Q: What does RPBE give for an O vacancy adjacent to the Si(001)/SiO2 interface in model 3 (2.0 Å into the amorphous SiO2 from interface 1, total charge 0, reaction: Si-Si + H2O → Si-OH + H-Si) (remark: one path at one site in one model; not checked against measurements)?
A: The forward barrier is 1.05 eV, the reverse barrier is 1.87 eV and the reaction energy (final less initial state) is -0.82 eV.

Q: What does DFT (r2SCAN) give for a near-interface Ge dangling bond with two Si and one Ge back-bonds at SiO2 on strain-relaxed Si0.5Ge0.5(001) (0.9 Å into the Si0.5Ge0.5 from interface 1, total charge 0, reaction: Ge-H + HF → Ge-F + H2) (remark: one path at one site in one model; not checked against measurements)?
A: The forward barrier is 1.80 eV, the reverse barrier is 0.92 eV and the reaction energy (final less initial state) is 0.88 eV.

Task: estimate the LC-ωPBE result for a Ge dangling bond (backed by three Ge) near the interface of GeO2 on Ge(110) (0.8 Å into the Ge from interface 2, total charge 0, reaction: Ge• + H2 → Ge-H + H) (remark: one path at one site in one model; the released atom ends up bonded, not free; not checked against measurements).
Answer: forward barrier 1.17 eV, reverse barrier 0.97 eV and reaction energy (final less initial state) 0.20 eV

Q: What does HISS give for a Si dangling bond (backed by two Si and one Ge, a model of the Pb1 centre) near the interface of SiO2 on Si0.75Ge0.25(001) strained to Si (1.0 Å into the Si0.75Ge0.25 from interface 1, total charge 0, reaction: Si• + H2S → Si-SH + H) (remark: one path at one site in one model; the bonds that change differ from those named; an end point may not be fully relaxed; not checked against measurements)?
A: The forward barrier is 1.67 eV, the reverse barrier is 0.19 eV and the reaction energy (final less initial state) is 1.48 eV.

Task: estimate the RPBE result for a regular Si-N bond near the interface of nitrided SiO2 on the polar faces of 4H-SiC (0.3 Å into the amorphous SiO2 from interface 1, the Si face, (0001), of 4H-SiC against nitrided SiO2, total charge 0, reaction: Si-N + NH3 → Si-NH2 + H-N) (remark: one path at one site in one model; more than one step, with one saddle converged; not checked against measurements).
Answer: forward barrier 2.71 eV and reverse barrier 0.78 eV